Simulation summary

r²SCAN with spin–orbit coupling gives CsAgZnS₂ (Cmme) a valence spin splitting of 0.00 meV, a valence spin splitting coefficient α of 0.00 eV Å, a conduction spin splitting of 0.00 meV and a conduction spin splitting coefficient α of 0.00 eV Å.
r²SCAN with spin–orbit coupling gives C₁₀H₁₂CdN₁₀O₄S₂ (P2₁/c) a valence spin splitting of 0.00 meV, a valence spin splitting coefficient α of 0.00 eV Å, a conduction spin splitting of 0.00 meV and a conduction spin splitting coefficient α of 0.00 eV Å.
r²SCAN with spin–orbit coupling gives FrSnP (P63mc) a valence spin splitting of 81 meV, a conduction spin splitting of 45 meV and a conduction spin splitting coefficient α of 0.95 eV Å.
r²SCAN with spin–orbit coupling predicts that HgSbI (C2/m) has a valence spin splitting of 0.00 meV, a valence spin splitting coefficient α of 0.00 eV Å, a conduction spin splitting of 0.00 meV and a conduction spin splitting coefficient α of 0.00 eV Å.
r²SCAN with spin–orbit coupling predicts that CaYCuS₃ (Pnma) has a valence spin splitting of 0.00 meV, a valence spin splitting coefficient α of 0.00 eV Å, a conduction spin splitting of 0.00 meV and a conduction spin splitting coefficient α of 0.00 eV Å.
r²SCAN with spin–orbit coupling predicts that Cs₂Sb (Pnma) has a valence spin splitting of 0.00 meV, a valence spin splitting coefficient α of 0.00 eV Å, a conduction spin splitting of 0.00 meV and a conduction spin splitting coefficient α of 0.00 eV Å.
r²SCAN with spin–orbit coupling gives Sr₃GaP₃ (Cmce) a valence spin splitting of 0.00 meV, a valence spin splitting coefficient α of 0.00 eV Å, a conduction spin splitting of 0.00 meV and a conduction spin splitting coefficient α of 0.00 eV Å.
r²SCAN with spin–orbit coupling predicts that LaAgTe₂ (P2₁/c) has a valence spin splitting of 0.00 meV, a valence spin splitting coefficient α of 0.00 eV Å, a conduction spin splitting of 0.00 meV and a conduction spin splitting coefficient α of 0.00 eV Å.
r²SCAN with spin–orbit coupling gives KLuBeF₆ (P2₁/m) a valence spin splitting of 0.00 meV, a valence spin splitting coefficient α of 0.00 eV Å, a conduction spin splitting of 0.00 meV and a conduction spin splitting coefficient α of 0.00 eV Å.
r²SCAN with spin–orbit coupling predicts that C₁₈H₂₀N₈O₂Pt (P1̄) has a valence spin splitting of 0.00 meV, a valence spin splitting coefficient α of 0.00 eV Å, a conduction spin splitting of 0.00 meV and a conduction spin splitting coefficient α of 0.00 eV Å.
r²SCAN with spin–orbit coupling gives Mg₂SCl₂ (P3̄m1) a valence spin splitting of 0.00 meV, a valence spin splitting coefficient α of 0.00 eV Å, a conduction spin splitting of 0.00 meV and a conduction spin splitting coefficient α of 0.00 eV Å.
r²SCAN with spin–orbit coupling predicts that GaSiAsTe (P3m1) has a valence spin splitting of 0.00 meV, a valence spin splitting coefficient α of 0.13 eV Å, a conduction spin splitting of 0.00 meV and a conduction spin splitting coefficient α of 0.26 eV Å.
r²SCAN with spin–orbit coupling gives C₁₈H₂₀O (P1̄) a valence spin splitting of 0.00 meV, a valence spin splitting coefficient α of 0.00 eV Å, a conduction spin splitting of 0.00 meV and a conduction spin splitting coefficient α of 0.00 eV Å.
r²SCAN with spin–orbit coupling gives ThTeO₅ (C2/c) a valence spin splitting of 0.00 meV, a valence spin splitting coefficient α of 0.00 eV Å, a conduction spin splitting of 0.00 meV and a conduction spin splitting coefficient α of 0.00 eV Å.
r²SCAN with spin–orbit coupling gives AgInO(SO4) (C2/c) a valence spin splitting of 0.00 meV, a valence spin splitting coefficient α of 0.00 eV Å, a conduction spin splitting of 0.00 meV and a conduction spin splitting coefficient α of 0.00 eV Å.
r²SCAN with spin–orbit coupling gives Ba₃Sb₂P (P6̄2m) a valence spin splitting of 0.00 meV, a valence spin splitting coefficient α of 0.06 eV Å and a conduction spin splitting of 0.00 meV.